near-interface O interstitial at Al2O3 on GaN(0001), 2.9 Å deep in amorphous Al2O3, from the N-face GaN(000-1) interface (no. 2), bonded to 2 Al and 1 O (charge 0) or to 4 Al (charge -2)
functional: HSE06
remark: one site in one model
net spin magnetic moment in charge state 0: 0.00 μ_B
nearest-neighbour distance of the O atom (O–O), q = 0: 1.421 angstrom
intrinsic atomic orbital charge, O atom, q = 0: -0.41 e